Computed values

Compound  Space group  Method  Result  experimental value
Sr2NdCu2NbO8  I4/mcm  r2SCAN  volume 12.6 Å³ per atom  -
Ir2RhCo2Ca2B4  Fmmm  r2SCAN  field gradient Vzz (Ca) -2.69 ×10²¹ V/m²; field gradient's asymmetry (Ca) 0.69; quadrupole coupling size (Ca) 2.66 MHz; highest NQR line (Ca) 0.541 MHz; field gradient Vzz (Co) -3.06 ×10²¹ V/m²; field gradient's asymmetry (Co) 0.93  -
Pt3RhNi3  R-3  r2SCAN  net moment 0.70 μB per atom  -
gamma-indium sesquiselenide  P61  r2SCAN+rVV10  mean electron mass 0.16 electron masses  In2Se3 (phase not stated): electron mass = 0.24 m_e